{"compound": "TlRhSe2", "space_group": "R-3m", "method": "DFT (PBEsol)", "remark": "without LO-TO splitting", "top zone-centre optical mode [1/cm]": 225}
{"compound": "Sr2Rh2GeSi", "space_group": "P4mm", "system": "(001) in-plane biaxial strain of -1%", "method": "DFT-LDA", "D(E) averaged from about 0.2 eV below to about 0.2 eV above EF [states/eV per atom]": 0.525}